Simulation summary

* HfRu2In intermetallic (P4/mmm, No. 123): PBEsol formation energy per atom -0.41 eV/atom